First-principles data

C6Si5Sn (P-4m2), Bi_Sn, 1 of 4 replaced by DFT (PBEsol) → substitutional energy 2.99 eV
IrO2 (P42/mnm), Sc substituting for Ir, 1 in 8 by rMS-RPBEl → substitutional energy -6.92 eV
fluorite-type CoSi2 (Fm-3m), Ti_Co, 1 of 8 replaced by DFT (PBEsol) → substitutional energy 1.76 eV
Ca6IrAg5 (C2/m), Pd substituting for Ag (next to 8 Ca), 1 in 15 by r2SCAN+SOC (remark: doubtful: it includes the strain energy of another functional's geometry) → substitutional energy -0.79 eV
Ca4In3Mg (R-3m), Sn_In (14-fold site), 1 of 12 replaced by DFT (PBEsol) → substitutional energy -0.53 eV
InMgSc2 (Cmcm), Zn_In, 1 of 12 replaced by DFT (r2SCAN) → substitutional energy 0.69 eV
Co7Hf4Si6 (Im-3m), Au_Co (6-fold site), 1 of 14 replaced by hybrid DFT (HSE06) (remark: doubtful: it includes the strain energy of another functional's geometry) → substitutional energy 0.97 eV
As2In3P (Pm), Te_P (site 1 of 2), 1 of 4 replaced by PBEsol+D3(BJ) (remark: doubtful: it includes the strain energy of another functional's geometry) → substitutional energy 0.49 eV
C15 Bi2Rb, Pb_Bi, 1 of 16 replaced by DFT (PBEsol) (remark: doubtful: the k-mesh, or the interpolation on it, may be too coarse) → substitutional energy 0.47 eV
Al4As7Ga3 (I-4m2), Hg_Ga (site 1 of 2), 1 of 6 replaced by hybrid DFT (HSE06) (remark: doubtful: it includes the strain energy of another functional's geometry) → substitutional energy 1.90 eV
A15 GeMo3, Li_Mo, 1 of 24 replaced by DFT (PBEsol) → substitutional energy 0.77 eV
Au2GaSr (P63/mmc), Cd_Au, 1 of 16 replaced by MACE-MPA-0 (machine-learned potential) → substitutional energy 0.49 eV
BiIn2SbTe4 (P2/m), Se_Te (next to 2 Bi, 3 In and 1 Sb), 1 of 16 replaced by r2SCAN+D3(BJ) (remark: doubtful: it includes the strain energy of another functional's geometry) → substitutional energy -0.27 eV
LaPdAl11 (C2/m), Cu substituting for Pd, 1 in 4 by hybrid DFT (HSE06) (remark: doubtful: it includes the strain energy of another functional's geometry) → substitutional energy 1.93 eV
stannite-type Cu2Se4SnZn, Rh_Sn, 1 of 4 replaced by r2SCAN+D3(BJ)-ATM → substitutional energy 1.43 eV
Nb3TiC2Sn2 (P3m1), Al substituting for Sn (next to 6 Nb and 6 Sn), 1 in 8 by MS-B86bl (remark: doubtful: it includes the strain energy of another functional's geometry) → substitutional energy -0.33 eV
Nb3S4 (P63/m), F substituting for S (6-fold site), 1 in 16 by hybrid DFT (HSE06) → substitutional energy -0.48 eV
GeHf2 (P-62m), Ti_Hf (11-fold site), 1 of 18 replaced by hybrid DFT (HSE06) → substitutional energy 0.46 eV
GaHPRb (P3m1), Ba_Rb, 1 of 9 replaced by optB88-vdW → substitutional energy 0.03 eV
Ru, Ir_Ru, 1 of 36 replaced by N12 (remark: doubtful: it includes the strain energy of another functional's geometry) → substitutional energy -0.23 eV
Ca4Al6O13 (I-43m), Ti substituting for Al, 1 in 12 by WC (remark: doubtful: it includes the strain energy of another functional's geometry) → substitutional energy 1.42 eV
Nb2S8TaW (Pmm2), As_S (next to 1 Nb and 2 Ta), 1 of 16 replaced by GAM (remark: doubtful: it includes the strain energy of another functional's geometry) → substitutional energy 1.92 eV
antiferrodistortive O3SrTi, vanadium at the Sr position, 1 of 8 replaced by hybrid DFT (HSE06) (remark: doubtful: it includes the strain energy of another functional's geometry) → substitutional energy 4.05 eV
CaPtF6 (R-3), Cd substituting for Ca, 1 in 4 by DFT (r2SCAN) → substitutional energy 5.35 eV